MnRuCoSn (F-43m), (110) surface, 8.6 Å film
functional: DFT-PBEsol
average nearest-neighbor distance ⟨d$_{NN}$⟩: 2.504 Å
separation of the film's two opposite outermost atomic planes: 6.984 Å
minimum atomic pair distance r$_{min}$: 2.417 Å

Ni$_4$Si (I4/m)
functional: DFT (r2SCAN)
cell parameter a: 5.424 Å
length of lattice vector c: 3.543 Å
density ρ: 8.375 g/cc
average nearest-neighbor distance ⟨d$_{NN}$⟩: 2.410 Å
minimum atomic pair distance r$_{min}$: 2.410 Å

NaZnSb (P4/nmm), neutral antisite zinc on the sodium sublattice (Zn$_{Na}$), (001) biaxial strain ε = -1.5%, 24-atom cell, relative to the pure elements
functional: TPSS
remark: doubtful: it includes the strain energy of another functional's geometry
E$_f$: 1.77 eV

Sn$_2$TiTe$_5$Se (Cm)
functional: hybrid DFT (HSE06)
density of electronic states g(E) within roughly 0.4 eV on either side of the Fermi level: 0.506 states/eV per atom

Hf$_4$Zr$_4$Ir$_4$Co$_3$Ni (P-43m)
functional: DFT (r2SCAN)
remark: not the ground state
magnetic moment: 0.35 μ_B/atom

InSn$_5$O$_3$F$_3$Br$_3$ (P1), widely separated impurity pair
functional: DFT-PBEsol
defect pairing energy (negative when pairing is favourable): -0.488 eV

Y$_2$NiN$_2$ (110) (I4/mmm), t$_{film}$ = 9.7 Å
functional: r2SCAN+rVV10
work function φ: 2.89 eV

La$_2$S$_3$ (010) (C2/m), t$_{film}$ = 6.3 Å
functional: hybrid DFT (HSE06)
computed smallest valence-to-conduction band gap at the same k-point: 3.220 eV
observed: bulk La2S3 (γ, Th3P4-defect structure, I-43d): optical gap 2.9 eV

Sc$_2$Ni$_6$B (111) (Fm-3m), t$_{film}$ = 13.0 Å
functional: DFT (LDA)
density of electronic states g(E) within roughly 0.2 eV on either side of the Fermi level: 0.444 states/eV per atom

Zr2PdSi2 (Immm), (100) surface, 7.6 Å film
functional: HISS
density of electronic states g(E) within roughly 0.2 eV on either side of the Fermi level: 0.615 states/eV per atom

SrGeN2 (P21/c), neutral N vacancy (3-fold site), 32-atom cell, from the pure elements
functional: BEEF-vdW
remark: doubtful: it includes the strain energy of another functional's geometry
E$_f$: 1.93 eV

Ca3VN3 (Cmcm), Cd substituting for V, 1 in 4
functional: DFT (r2SCAN)
computed widest band gap in the vicinity of the Fermi level: 0.408 eV
computed energy gap between occupied and unoccupied states: 0.408 eV

Pd$_5$Se$_4$ (100) (P2$_1$/c), t$_{film}$ = 12.9 Å
functional: optB88-vdW
density of electronic states g(E) within roughly 0.2 eV on either side of the Fermi level: 0.536 states/eV per atom

Ag$_2$ZnSnS$_4$ (Pmc2$_1$)
functional: DFT-PBEsol
elastic-constant Debye temperature T$_D$: 221.8 K

K2VBr6 (C2/m), (001) surface, 11.8 Å film
functional: r2SCAN+D3(BJ)-ATM
largest atomic spin magnetic moment: 1.081 μB

Pt$_4$Cu$_3$ (R3)
functional: vdW-DF2
density of electronic states g(E) within roughly 0.4 eV on either side of the Fermi level: 0.768 states/eV per atom

Co4ZnSi3 (R3)
functional: DFT-PBEsol
cell parameter a: 6.209 Å
length of lattice vector c: 7.827 Å

WMoS$_2$Te$_2$, arsenic substitutional on sulfur (As$_{S}$) (next to 1 Mo and 2 W) in a sheet, 1 in every 12 substituted
functional: HISS
M$_{tot}$ per cell: 1 μB

Sr$_3$Ca$_2$Al$_5$Sn (P-6m2), neutral interstitial hydrogen atom (H$_{i}$), 33-atom host supercell
functional: hybrid DFT (HSE06)
density of electronic states g(E) within roughly 0.4 eV on either side of the Fermi level: 0.354 states/eV per atom

BaMg$_3$ (0001) (P6$_3$/mmc), t$_{film}$ = 8.1 Å
functional: hybrid DFT (HSE06)
work function φ: 2.51 eV

Ga$_2$Te$_5$ (C2/m)
functional: rVV10
bulk modulus K: 23 GPa

HfSe$_3$ (P2$_1$/m), indium substitutional on selenium (In$_{Se}$) (site 2 of 3), 1 in every 24 substituted
functional: HSE06+D3(BJ)
remark: doubtful: it includes the strain energy of another functional's geometry
substitutional energy: 0.78 eV

In$_5$GaP$_2$As$_4$ (P3m1), neutral antisite arsenic on the phosphorus sublattice (As$_{P}$) (next to 4 In), relative to the pure elements, supercell of 36 atoms
functional: PET-OMat-S (machine-learned potential)
E$_f$: -0.01 eV

AlPS$_4$ (C2/m)
functional: PET-OMat-S+D3(BJ) (machine-learned potential)
formation energy per atom: -0.69 eV atom⁻¹